First-principles data

Within PBE0-D3(BJ)//ωB97X-D3(BJ), an intermediate of the gas-phase reaction Hf(CH3O)3Cp + cyclo[OSiH2OSiH2] → Hf(OSiH2OSiH2OCH3)(CH3O)2Cp (singlet, with both the old and the new bonds; second reactant: a molecular model of a siloxane ring of two Si; surface modeled: silica) (remark: not checked against measurements) is found to have an enthalpy at 298 K with respect to the infinitely separated reactants of -107.3 kJ mol⁻¹.

Within PBEsol ΔSCF on HSE06 geometries, an N atom (bonded to 3 Si at 1.71 to 1.80 Å; 0.0 Å from the defect's centre; 3.2 Å into the amorphous Si3N4 from the interface at the metal face (0001) of Al0.25Ga0.75N) at an N dangling bond (backed by two Si) (charge -1; 3.2 Å into the amorphous Si3N4 from the interface at the metal face (0001) of Al0.25Ga0.75N) in a stack of Si₃N₄ on polar-face Al₀.₂₅Ga₀.₇₅N (remark: atoms' shifts narrowly missed their lab check; one small model of the interface; the defect has rebonded away from its first site) is found to have a ΔEB(N 1s) relative to the same atom in the defect-free system of -0.92 eV, an initial-state part of the defect-induced N 1s BE shift (same atom, with vs. without the defect) of -0.60 eV and a screening part of the defect-induced N 1s core-level shift (same atom, with vs. without the defect) of -0.32 eV.

An O atom (bonded to 4 In; 3.14 Å from the defect) at an O vacancy holding one H (charge +1; as H on metal; the missing O was bonded to 3 In and 1 Zn; nearest metals Zn at 2.1 Å, In at 2.1 Å, In at 2.6 Å, In at 3.1 Å and In at 3.2 Å) in amorphous ternary oxide containing indium and zinc in a mole ratio of 1 to 2 was studied in HSE06 on r²SCAN geometries (remark: such values missed their lab check; a learned potential made the glass), where its oxygen-17 quadrupolar coupling C_Q equals 4.68 MHz.

The initial uptake of tricarbonyl(1,3-cyclohexadiene)ruthenium after the inhibitor acetylacetone (enol) (100 Pa; a full layer wherever it stays) on Ru(0001) (clean) vs. a-SiO₂ (4.1 OH nm⁻²) (precursor partial pressure 10 Pa) was studied in transition-state theory on r²SCAN+rVV10 (no better than guessing on published processes) (remark: this method missed its lab check on sticking probabilities; first steps on ideal surfaces, not a film's selectivity; one patch of a glass that a learned potential made; the limits are for a further step that takes 1 s or no time; the slab has a lower form; this approach missed its lab check on selectivity; uptake on Ru(0001) is rough; uptake on SiO2 may be too low), where its lower limit of the common logarithm of the Ru(0001)-to-SiO₂ uptake-rate ratio at 150 °C equals -10.5, its lower limit of the common logarithm of the Ru(0001)-to-SiO₂ uptake-rate ratio at 250 °C equals -8.6, its lower limit of the common logarithm of the Ru(0001)-to-SiO₂ uptake-rate ratio at 350 °C equals -7.3, its upper limit of the common logarithm of the uptake rate on Ru(0001) divided by that on SiO₂, 150 °C equals -2.7, its upper limit of the common logarithm of the uptake rate on Ru(0001) divided by that on SiO₂, 250 °C equals 0.1 and its upper limit of the common logarithm of the uptake rate on Ru(0001) divided by that on SiO₂, 350 °C equals -0.2.

Rh₃Pb₂Se₂ [R3̄m, No. 166] (DFT-r2SCAN optimised crystal structure) was studied in LAK + Boltzmann transport with a constant mean free path (remark: the same calculation in r2SCAN missed its lab check; the mean Hall coefficient's sign depends on the scattering that is assumed), where its single-band carrier concentration at 295 K from the absolute value of the mean RH equals 2.20 ×10²² cm⁻³ and its Hall mobility at 295 K normalized to a 1 nm mean free path equals 1.00 cm2/V·s.

Within r²SCAN + Landauer transport, the Ti-decorated (101̄2)[12̄10] symmetric tilt grain boundary in hcp Ru (solute in place of Ru, solute density per area 1.46 nm⁻²) (remark: this method missed its lab check on pure metals' clean boundaries; may not be converged) is found to have a ΔγGB (specific resistance change from the clean GB) of 0.018 fΩ m², a resistance–area product (RA) of 0.562 fΩ m², an average reflection probability R of 49.5 % and a conductance per area from the Landauer formula of 0.8804 ×10¹⁵ S/m².

An ordered monolayer of the aminosilane C8H21NSi (O-H* + R-SiMe2(NMe2) → O-SiMe2R* + HNMe2, R = butyl) on OH-terminated α-quartz SiO₂(0001) with 9.7 geminal OH groups per nm² (surface density 1.95 molecules per nm², 2 in each cell) was studied in optB88-vdW on rev-vdW-DF2 geometries (remark: this kind of calculation missed its lab check; such changes were mostly too negative), where its coating-induced work function change Δφ from the vacuum level shift under flat-band conditions equals -0.85 eV.

TiCuSi [Pnma, No. 62] (r²SCAN meta-GGA geometry, axes labelled c, a, b from longest to shortest) was studied in HSE06, where its G/A (ballistic) across (001) equals 0.332 ×10¹⁵ S/m², its G/A (ballistic) across (100) equals 0.459 ×10¹⁵ S/m², its G/A (ballistic) across (010) equals 0.361 ×10¹⁵ S/m², its G/A (ballistic) across (110) equals 0.380 ×10¹⁵ S/m², its G/A (ballistic) across (101) equals 0.430 ×10¹⁵ S/m² and its G/A (ballistic) across (011) equals 0.356 ×10¹⁵ S/m².

non-polar orthorhombic HfO₂ (space group Pbcn) doped with 6.25 cat.% Ce (polar-phase (111) in-plane lattice, ε∥ = +2%, this phase in its lowest-energy epitaxial orientation, single quasirandom Hf₃₀Ce₂O₆₄ supercell) was studied in r²SCAN (remark: not checked against measurements), where its shortest cell edge in the pseudocubic setting equals 5.040 Å, its pseudocubic lattice parameter bpc, with apc ≤ bpc ≤ cpc equals 5.230 Å and its length of the longest pseudocubic cell edge equals 5.561 Å.

Within HSE06, lanthanum-doped wurtzite AlN, 8.33% of cation sites, column-ordered along the c direction (Al₄₄La₄N₄₈ supercell, zero stress) is found to have a κ⊥ (static, perpendicular to c, fixed strain) of 9.42 and a static dielectric tensor component ε33 at fixed strain of 10.17.

Within r²SCAN-D4//ωB97X-D3(BJ), gaseous VCl3I⁺ (singlet, cation of: trichloroiodovanadium) is found to have a singlet-to-triplet electronic energy change of 1.21 eV.

the gas-phase dissociation MoO2(NEt2) → MoO2 + NEt2 was studied in B2GP-PLYP-D3(BJ)//ωB97X-D3(BJ) (remark: not checked against measurements), where its bond dissociation energy at 0 K equals 4.04 eV.